Calculated properties

nitrogen substituting for oxygen near the interface of amorphous HfO$_{2}$ on amorphous In$_{3}$GaZn$_{2}$O$_{8}$, 6.4 Å into the amorphous In3GaZn2O8 from interface 1
functional: HISS
remark: one site in one model; shallow levels aren't counted; includes a wider rearrangement of the stack
stable charge state q at E$_{F}$ = E$_{V}$ (amorphous In$_{3}$GaZn$_{2}$O$_{8}$): 3 e
stable charge state at the CBM of amorphous In$_{3}$GaZn$_{2}$O$_{8}$: -1 e

an O vacancy with added 2 H near the interface of amorphous Al2O3 on amorphous In3GaZn2O8, 5.2 Å into the amorphous Al2O3 from interface 1
functional: r²SCAN
remark: one site in one model; shallow levels aren't counted; the passivant doesn't stay bonded at the defect
stable charge state q at E$_{F}$ = E$_{V}$ (amorphous In$_{3}$GaZn$_{2}$O$_{8}$): 4 e
stable charge state at the CBM of amorphous In$_{3}$GaZn$_{2}$O$_{8}$: 2 e